Computed values

Formula & Space group & Case & Functional & Remark & Minimum resonant phonon-scattering frequency, sharp or broad, from the phase shifts δ(ω) [THz] \\
\hline
2H-aluminum nitride & - & W_{Al}, in the q = +3 charge state & HSE06 (partly with r2SCAN force constants) + T-matrix & not checked against measurements; the defect's scattering is probably a little low; a charged defect's resonance can depend on the cell's size & 3.5 \\
wurtzite beryllium oxide & P6_3mc, #186 & In_{Be}, in the q = -1 charge state & PBEsol (partly with r2SCAN force constants) + T-matrix & not checked against measurements; the defect's scattering is probably a little low; a charged defect's resonance can depend on the cell's size; from a small supercell, whose images affect the defect strongly & 3.1 \\